r2SCAN run on interstitial carbon impurity at the 104° asymmetrical (2 -3 5)/(-1 0 -1) boundary in NiSi (MnP prototype), number 104 of 147 candidate sites, most stable first, ranked by a machine-learned force field, solute areal density 0.79 nm⁻² (remark: may depend on the cell's size) finished: nearest-neighbour C–Si spacing (minimum) = 1.89 Å, Bader partial charge on the C solute = -1.97 e, Voronoi polyhedron volume of the C impurity = 8.6 Å³
rev-vdW-DF2 run on the sublimation Al2(C2H6NO)2(Et)4(s) → Al2(C2H6NO)2(Et)4(g) (C2H6NO has SMILES NCC[O-]), molecular crystal, space group P21/c, 2 formula units per primitive cell (remark: this method missed its lab check on differences between like compounds; this functional's sublimation energies depend on the pseudopotentials) finished: static sublimation energy without vibrational contributions = 152.9 kJ/mol, enthalpy of sublimation at 298 K = 148.3 kJ/mol, E(unrelaxed isolated molecule) − E(crystal per molecule) = 168.4 kJ/mol, energy of the gas-phase optimised molecule relative to the isolated molecule in its crystal conformation = -15.5 kJ/mol
optB88-vdW//rev-vdW-DF2 run on the reaction Ru(EtCp)2* → Ru(EtCp)* + (EtCp)* on Ru(0001) precovered with 5.0 H per nm², 1.59 nm² cell (remark: the same calculation in rev-vdW-DF2 missed its lab check on clean surfaces' barriers; the search may have missed a lower arrangement of the layer; a lower path, on which other bonds change too, may exist; the path may rise further; only an estimate, as no saddle converged) finished: ETS − EIS, with the adsorbed reactant as initial state = 1.78 eV, ETS relative to the gas-phase reactant = 0.33 eV
HSE06 run on Ga_Ge point defect in unsupported puckered 2D GeSe (remark: such sites, shapes and spins missed their lab check) finished: spin magnetic moment per supercell, charge state +1 = 0.0 μ_B, nearest-neighbor Ga–Se distance in charge state +1 = 2.34 Å, QB(Ga) at q = +1 = 1.06 e, spin magnetic moment per supercell, charge state 0 = 1 μ_B, nearest-neighbor Ga–Se distance in charge state 0 = 2.49 Å, QB(Ga) at q = 0 = 0.79 e
RPBE//rev-vdW-DF2 run on dissociation of adsorbed Ta(C2H5)I4 into Ta(C2H4)I4* and H* on Al-terminated Al3Ta(110) (remark: this method puts whole depositions too far uphill) finished: reaction energy at infinite separation of the adsorbed species = 0.60 eV
r2SCAN+rVV10 run on amorphous SiO2 network averaging 1/6 OH group per Si atom (model stoichiometry Si36O75H6), one CH4 molecule, transition state at a single cell's bottleneck: centre to nearest atom of the empty glass 2.35 Å, ring composition 12 Si and 12 O, shortest guest–glass separation H···O 2.11 Å (remark: the glass is a bond-switching model) finished: 7th highest harmonic frequency of the guest (host atoms fixed) = 1340 1/cm, 8th highest harmonic frequency of the guest (host atoms fixed) = 1330 1/cm, 9th highest harmonic frequency of the guest (host atoms fixed) = 1310 1/cm, 10th highest harmonic frequency of the guest (host atoms fixed) = 350 1/cm, 11th highest harmonic frequency of the guest (host atoms fixed) = 310 1/cm, 12th highest harmonic frequency of the guest (host atoms fixed) = 280 1/cm
ωB97X-D3(BJ) run on gaseous GeOI2, name: diiodooxogermanium finished: d(Ge–O) = 1.625 Å, centre-to-ligand Ge–I distance = 2.447 Å, I–Ge–I valence angle = 110 degrees, I–Ge–O interatomic angle = 125 degrees
RPBE run on Ru solute at the Σ5(210)[001] STGB in fcc Cu, Γ = 1/0.86 atoms/nm² (remark: only its sign in r2SCAN was checked against measurements) finished: Rice-Wang ΔW_sep per solute, most favorable free-surface site on either side of the fracture (< 0 embrittling) = -0.13 eV
RPBE//r2SCAN+rVV10 run on adsorbate-free CaO(100), reaction Ca* + HCOOH(g) → Ca(HCOO)* + H* (on O) at a top Ca atom (originally bonded to 5 O), in-plane supercell area: 1.37 nm2 (remark: not checked against measurements) finished: energy of reaction for ligand uptake = -1.61 eV
PBE0-D3(BJ) on r2SCAN+rVV10 geometries run on a-SiBCN containing 8 at.% H (Si28B24N54C8H10 cell), reaction Si-N + H2 → Si-H + H-N of one molecule with one Si-N bond, one typical reaction site, bond length 1.74 Å, first shell of the attacked Si: 4 N, of the leaving N: 1 B and 2 Si at 116° and 121° to the bond (remark: not checked against measurements; the glass is a bond-switching model; other bonds change too; this glass's gap and easiest reactions may be those of defects) finished: ΔE(free molecule + empty glass → pre-reaction complex) = 0.27 eV
r2SCAN-D4//ωB97X-D3(BJ) run on gas-phase dissociation SiF2(NHtBu) → SiF(NHtBu) + F (remark: not checked against measurements) finished: BDE(0 K) = 4.79 eV
CCSD(T)//ωB97X-D3(BJ) run on the gas-phase dissociation PF2Cl → PFCl + F (remark: not checked against measurements) finished: BDE(0 K) = 5.32 eV